DFT results

crystal & case & functional & remark & reaction threshold energy from thermochemistry at 0 K [eV] \\
\hline
gas-phase dissociative ionization e⁻ + BBr3(SMe2) → BBr3 + Me2S⁺ + 2 e⁻ & - & r2SCAN-D4//ωB97X-D3(BJ) & not checked against measurements & 9.20 \\
formation of the CF₃CFCl⁺/F⁻ ion pair in electron collisions with free C₂F₅Cl molecules & parent molecule: chloropentafluoroethane & r2SCAN-D4//ωB97X-D3(BJ) & not checked against measurements & 10.51 \\